1. Zn2SnSiO6 in R3: DFT (PBE) mean electron mass 0.26 electron masses
2. Co, slab cut parallel to the (001) plane, about 12 Å thick, with Cu for the outermost Co: PW91 net moment 1.15 μB per atom
3. Fe2SbAsS2 in P21: DFT (PBEsol) energy of formation -0.53 eV per atom
4. BiInH6 in P4/mmm: DFT (PBEsol) density of states within about 0.4 eV of the Fermi level 0.109 states/eV per atom
5. ZrSnS4 in C2/m, isolated sheet, 2 layers: DFT (LDA) (remark: doubtful) work function 6.59 eV
6. ordered Mg0.5Zn0.5O in P3m1, N substitutional on O (NO) (next to 1 Mg and 3 Zn), under +2.4% of biaxial strain in the (0001) plane, 5.56% N: DFT (PBE) lattice constant a 3.379 Å, lattice constant c 5.057 Å, mean distance from the doped site to its 4 nearest neighbours 2.028 Å, change in volume per atom -0.127 %
7. CuZn2As2O8 in P-1: DFT (r2SCAN) lattice constant a 5.072 Å, lattice constant b 5.303 Å, lattice constant c 6.690 Å, density 5.032 g/cm³, mean distance to the nearest neighbour 1.747 Å, shortest distance between two atoms 1.666 Å [measured: density = 5.23 g/cm³ (stranskiite)]
8. NaAlSSe(11-20) surface in R3m, 16.2 Å film: DFT (LDA) mean distance to the nearest neighbour 2.473 Å, distance between the film's outermost nuclei 15.06 Å, shortest distance between two atoms 2.248 Å
9. CoPt, slab cut parallel to the (110) plane, about 11 Å thick: DFT (PBE) (remark: doubtful) spin polarisation near the Fermi level -74.08 %
10. Hf2InC MAX phase in P63/mmc, O substituting for C, 1 in 8: DFT (r2SCAN) substitution energy -2.50 eV
11. Sc2AgGeN4 in P-6m2, In substitutional on Sc (InSc), 1 in 8: PET-MAD-S 1.6 (machine-learned potential) substitution energy 4.37 eV
12. Ga6P5As in C2: MACE-MPA-0 (machine-learned potential) lowest optical phonon at the zone centre (negative if imaginary) 90.91 cm⁻¹